We ran r2SCAN+D3(BJ) on ordered SnS1.6Se0.4 (C2/m, no. 12) and found that its directionally averaged hole effective mass (harmonic mean) is 0.633 m_0.
We ran OFR2 on ordered CaSe0.8Te0.2 (I4/m, no. 87) and found that its directionally averaged hole effective mass (harmonic mean) is 0.422 m_0.
We ran r2SCAN+D3(BJ) on LiH4AsCO3 (P21/c, no. 14) and found that its directionally averaged hole effective mass (harmonic mean) is 5.092 m_0.
When ordered CuAl0.5Ga0.5Te2 (C2, no. 5) is calculated with DFT-PBEsol, the directionally averaged hole effective mass (harmonic mean) is 0.188 m_0 and the ΔE_mix vs. I-42d CuGaTe2 and I-42d CuAlTe2 is 0.708 meV/atom.